Computed values

compound  case  theory  remark  result
the reaction MoI3* → MoI2* + I* on Mo(111)  -  RPBE//rev-vdW-DF2  this method puts whole depositions too far uphill  reaction energy (each species adsorbed separately) -0.07 eV
clean (0001) surface of ruthenium  reaction RuO4 → RuO4* (between the inhibitors) at a full inhibitor layer of butanethiol (bound by BuSH → C4H9S* + ½ H2; 5.7 per nm²), surface cell area 1.57 nm²  optB88-vdW//r2SCAN+rVV10  not checked against measurements; its electronic state is in doubt; the inhibitors move aside, over an unknown barrier  reaction energy (from the separated reactants to the adsorbed products) -2.71 eV
dimerized Si(100)-(2×1) surface saturated with one Cl atom per dimer atom  reaction Cl* + Ge2H6 → H* + GeH2(GeH3)Cl, surface cell area 1.18 nm²  optB88-vdW//r2SCAN+rVV10  not checked against measurements  reaction energy (from the separated reactants to the adsorbed products) 0.01 eV; reaction energy (from the separated reactants to the separated products) 0.22 eV; desorption energy of the gaseous product 0.21 eV
HCOOH* → HCO* + OH* on Rh(111)  -  RPBE//rev-vdW-DF2  not checked against measurements  reaction energy (each species adsorbed separately) 0.39 eV
clean (111) surface of copper  reaction SiMe2(nOct)(NMe2) → C12H28NSi* + H* (by C-H scission; SiMe2(nOct)(NMe2) = (dimethylamino)dimethyl(octyl)silane), surface cell area 1.48 nm²  RPBE//r2SCAN+rVV10  not checked against measurements  reaction energy (from the separated reactants to the adsorbed products, with the surface annealed) 2.15 eV
amorphous Al₂O₃ with 7.2 OH per 100 Å² of surface  reaction [C4H9O3P]H* + Mo(NtBu)2(NMe2)2 → [C4H9O3P]Mo(NtBu)2(NMe2)* + HNMe2 (Mo(NtBu)2(NMe2)2 = bis(tert-butylimido)bis(dimethylamido)molybdenum) at a full inhibitor layer of butylphosphonic acid (bound by BuPO3H2 + OH* → PC4H10O3* + H2O; 5.4 per nm²), less one molecule per cell,, surface cell area 1.11 nm²  HSE06-D3(BJ)//r2SCAN+rVV10  not checked against measurements; a chelated product may be lower; one patch of a glass that a learned potential made; the reference layer relaxed to a lower form; the slab has a lower form  reaction energy (from the separated reactants to the adsorbed products) -1.43 eV; reaction energy (from the separated reactants to the separated products) -1.26 eV
loss of one Br atom from adsorbed MoOBr to the surface, forming MoO* and Br*, on Si-terminated Mo₃Si(110)  -  rev-vdW-DF2  this method puts whole depositions too far uphill  reaction energy (each species adsorbed separately) 0.54 eV
breakup of surface-bound SiH₂OC(CH₃)(CHC(CH₃)(O)) into surface-bound acac and SiH₂ fragments on the PtSi(011) slab terminated by silicon (bulk cell edges b < a < c)  acac: acetylacetonate  optB88-vdW//rev-vdW-DF2  not checked against measurements  reaction energy (each species adsorbed separately) 0.50 eV